Task: estimate the r2SCAN+rVV10 result for C<sub>26</sub>H<sub>34</sub>Br<sub>2</sub>N<sub>2</sub> (space group P-1).
Answer: elastic constant (C44) 5.9 GPa, elastic constant (C55) 6.3 GPa, elastic constant (C66) 3.4 GPa, elastic constant (C14) 0.0 GPa, elastic constant (C15) 0.0 GPa and elastic constant (C16) 1.0 GPa

Task: estimate the r2SCAN+rVV10 result for (NH<sub>4</sub>)<sub>4</sub>HgBr<sub>6</sub> (space group P4/mnc).
Answer: elastic constant (C11) 28.9 GPa, elastic constant (C12) 9.7 GPa, elastic constant (C13) 13.1 GPa, elastic constant (C33) 29.5 GPa, elastic constant (C44) 11.3 GPa and elastic constant (C66) 11.0 GPa

Q: What does r2SCAN+rVV10 give for C4H10CdCl4F6N2 (space group C2/c)?
A: The elastic constant (C11) is 20.8 GPa, the elastic constant (C12) is 12.9 GPa, the elastic constant (C13) is 12.8 GPa, the elastic constant (C22) is 27.0 GPa, the elastic constant (C23) is 12.3 GPa and the elastic constant (C33) is 30.2 GPa.

Task: estimate the DFT (r2SCAN) result for CrNi<sub>9</sub>Ga<sub>2</sub> (space group P4/mmm).
Answer: elastic constant (C11) 282 GPa, elastic constant (C12) 163 GPa, elastic constant (C13) 165 GPa, elastic constant (C33) 279 GPa, elastic constant (C44) 133 GPa and elastic constant (C66) 131 GPa

Q: What does r2SCAN+rVV10 give for BaAg<sub>2</sub>AsS<sub>4</sub> (space group I222) (remark: elastically unstable)?
A: The elastic constant (C44) is -1.8 GPa, the elastic constant (C55) is 7.1 GPa and the elastic constant (C66) is 10.0 GPa.

Task: estimate the DFT (r2SCAN) result for Sr<sub>2</sub>CaSn<sub>9</sub> (space group P4/mmm).
Answer: elastic constant (C11) 76.4 GPa, elastic constant (C12) 32.4 GPa, elastic constant (C13) 31.2 GPa, elastic constant (C33) 76.0 GPa, elastic constant (C44) 29.1 GPa and elastic constant (C66) 30.9 GPa

Task: estimate the DFT (r2SCAN) result for Ti8VGe2 (space group C2/m).
Answer: elastic constant (C46) 0.7 GPa

Task: estimate the DFT (r2SCAN) result for MgZnSi<sub>2</sub>O<sub>6</sub> (space group C2/c).
Answer: elastic constant (C44) 83.1 GPa, elastic constant (C55) 55.9 GPa, elastic constant (C66) 65.9 GPa, elastic constant (C15) 25.7 GPa, elastic constant (C25) 25.5 GPa and elastic constant (C35) 27.4 GPa

Task: estimate the r2SCAN+U+rVV10 result for MnFeCl<sub>4</sub> (space group C2/m).
Answer: elastic constant (C44) 5.2 GPa, elastic constant (C55) 6.8 GPa, elastic constant (C66) 3.9 GPa, elastic constant (C15) 1.6 GPa, elastic constant (C25) -1.7 GPa and elastic constant (C35) 0.0 GPa

Q: What does r2SCAN+rVV10 give for C<sub>9</sub>H<sub>10</sub>N<sub>4</sub>O<sub>4</sub> (space group P-1)?
A: The elastic constant (C11) is 24.0 GPa, the elastic constant (C12) is 9.8 GPa, the elastic constant (C13) is 14.3 GPa, the elastic constant (C22) is 17.1 GPa, the elastic constant (C23) is 9.6 GPa and the elastic constant (C33) is 31.7 GPa.

Q: What does r2SCAN+rVV10 give for C<sub>12</sub>H<sub>10</sub>N<sub>4</sub>O<sub>2</sub> (space group P2<sub>1</sub>/c)?
A: The elastic constant (C46) is -1.3 GPa.

Q: What does DFT (r2SCAN) give for TaNiRuPt (space group Pmmm)?
A: The elastic constant (C11) is 416 GPa, the elastic constant (C12) is 233 GPa, the elastic constant (C13) is 200 GPa, the elastic constant (C22) is 395 GPa, the elastic constant (C23) is 184 GPa and the elastic constant (C33) is 418 GPa.

Q: What does DFT (r2SCAN) give for Mg<sub>5</sub>Pd<sub>4</sub>Al (space group P4/mmm)?
A: The elastic constant (C11) is 109 GPa, the elastic constant (C12) is 94.8 GPa, the elastic constant (C13) is 74.9 GPa, the elastic constant (C33) is 108 GPa, the elastic constant (C44) is 63.4 GPa and the elastic constant (C66) is 61.3 GPa.

Q: What does DFT (r2SCAN) give for CaCu<sub>2</sub>Ga<sub>2</sub> (space group I4/mmm)?
A: The elastic constant (C11) is 131 GPa, the elastic constant (C12) is 32.4 GPa, the elastic constant (C13) is 66.5 GPa, the elastic constant (C33) is 111 GPa, the elastic constant (C44) is 39.2 GPa and the elastic constant (C66) is 27.9 GPa.

Q: What does r2SCAN+rVV10 give for SrTa<sub>2</sub>S<sub>6</sub> (space group C2/m)?
A: The elastic constant (C11) is 75.2 GPa, the elastic constant (C12) is 40.2 GPa, the elastic constant (C13) is 33.5 GPa, the elastic constant (C22) is 110 GPa, the elastic constant (C23) is 24.4 GPa and the elastic constant (C33) is 60.2 GPa.

Q: What does DFT (r2SCAN) give for Ba<sub>2</sub>MgB<sub>6</sub>O<sub>12</sub> (space group R-3)?
A: The elastic constant (C11) is 186 GPa, the elastic constant (C12) is 40.0 GPa, the elastic constant (C13) is 33.3 GPa, the elastic constant (C33) is 78.6 GPa, the elastic constant (C44) is 16.1 GPa and the elastic constant (C14) is -9.1 GPa.

Q: What does DFT (r2SCAN) give for Nb<sub>2</sub>O<sub>5</sub> (niobium pentoxide) (space group P2<sub>1</sub>2<sub>1</sub>2<sub>1</sub>)?
A: The elastic constant (C11) is 89.3 GPa, the elastic constant (C12) is 21.4 GPa, the elastic constant (C13) is 18.2 GPa, the elastic constant (C22) is 130 GPa, the elastic constant (C23) is 49.1 GPa and the elastic constant (C33) is 128 GPa.

Q: What does DFT (r2SCAN) give for TbRu₂Si₂ (space group I4/mmm)?
A: The elastic constant (C11) is 288 GPa, the elastic constant (C12) is 127 GPa, the elastic constant (C13) is 98.6 GPa, the elastic constant (C33) is 236 GPa, the elastic constant (C44) is 78.7 GPa and the elastic constant (C66) is 127 GPa.

Q: What does DFT (r2SCAN) give for Pt<sub>3</sub>Ge (space group C2/m)?
A: The elastic constant (C11) is 281 GPa, the elastic constant (C12) is 196 GPa, the elastic constant (C13) is 194 GPa, the elastic constant (C22) is 263 GPa, the elastic constant (C23) is 172 GPa and the elastic constant (C33) is 256 GPa.

Task: estimate the DFT (r2SCAN) result for Sr<sub>3</sub>Cu<sub>2</sub>O<sub>5</sub> (space group Immm).
Answer: elastic constant (C44) 89.8 GPa, elastic constant (C55) 47.7 GPa and elastic constant (C66) 52.9 GPa

Q: What does DFT (r2SCAN) give for Y<sub>5</sub>Si<sub>4</sub> (space group P2<sub>1</sub>/c)?
A: The elastic constant (C11) is 153 GPa, the elastic constant (C12) is 48.4 GPa, the elastic constant (C13) is 54.8 GPa, the elastic constant (C22) is 147 GPa, the elastic constant (C23) is 49.9 GPa and the elastic constant (C33) is 101 GPa.

Q: What does r2SCAN+rVV10 give for Ca<sub>5</sub>MgTe<sub>6</sub> (space group C2/m)?
A: The elastic constant (C11) is 78.1 GPa, the elastic constant (C12) is 22.8 GPa, the elastic constant (C13) is 28.4 GPa, the elastic constant (C22) is 77.6 GPa, the elastic constant (C23) is 28.1 GPa and the elastic constant (C33) is 72.4 GPa.

Q: What does DFT (r2SCAN) give for Tb3NiGe2 (space group Pnma)?
A: The elastic constant (C44) is 61.7 GPa, the elastic constant (C55) is 51.4 GPa and the elastic constant (C66) is 58.3 GPa.

Task: estimate the DFT (r2SCAN) result for FePt<sub>2</sub> (space group Immm).
Answer: elastic constant (C11) 372 GPa, elastic constant (C12) 189 GPa, elastic constant (C13) 146 GPa, elastic constant (C22) 292 GPa, elastic constant (C23) 231 GPa and elastic constant (C33) 287 GPa